Calculated properties

| Compound | Case | Functional | Remark | NQCC C_Q for ¹⁷O [MHz] |
|---|---|---|---|---|
| amorphous oxide of Ga and Zn in the atomic ratio 5:1 | O atom (bonded to 2 Ga and 1 Zn; 3.94 Å from the defect) at an O vacancy holding two H (charge +2; as one H on metal and a hydroxyl; the missing O was bonded to 3 Ga; nearest metals Ga at 1.8 Å, Ga at 2.0 Å, Ga at 2.2 Å, Ga at 3.1 Å and Zn at 3.6 Å) | HSE06 on r²SCAN geometries | such values missed their lab check; a learned potential made the glass | 5.44 |
| amorphous Ga2O3 | O atom (bonded to 3 Ga; 2.98 Å from the defect) at an O vacancy (charge +2; the missing O was bonded to 3 Ga; nearest metals Ga at 1.6 Å, Ga at 2.1 Å, Ga at 2.2 Å, Ga at 3.1 Å and Ga at 3.3 Å) | LAK on r²SCAN geometries | such values missed their lab check; a learned potential made the glass; includes a lasting rearrangement of the glass | 5.42 |
| amorphous oxide of Ga and Zn in the atomic ratio 1:5 | O atom (bonded to 1 Ga and 3 Zn; 3.96 Å from the defect) at an O vacancy (charge +2; the missing O was bonded to 4 Zn; nearest metals Zn at 2.1 Å, Zn at 2.6 Å, Zn at 2.7 Å, Zn at 2.8 Å and Zn at 3.4 Å) | HSE06 on r²SCAN geometries | such values missed their lab check; a learned potential made the glass | 2.65 |
| non-crystalline In–Ga–Zn oxide with [In]:[Ga]:[Zn] = 5:1:6 | O atom (bonded to 1 In, 1 Ga and 2 Zn; 3.09 Å from the defect) at an O vacancy with one H 2.7 Å away (charge -1; as H on metal; the missing O was bonded to 2 In and 2 Zn; the metals nearest to the vacant site are In at 1.7 Å, Zn at 1.9 Å, In at 2.0 Å, Zn at 2.7 Å and Ga at 3.6 Å) | LAK on r²SCAN geometries | such values missed their lab check; a learned potential made the glass; it may ionize in a larger cell; metals trap two of the electrons, and in HSE06 such forms are almost never as stable as charge +1; the sign means little, as η is near 1 | 1.63 |